Compound & Space group & Theory & Hole conductivity effective mass (directional harmonic mean) [m_0] & Median energy of optical transitions [eV] \\
\hline
LiCu$_{3}$Cl$_{4}$ & I$\bar{4}$2m, #121 & PBEsol & 1.281 & 7.617 \\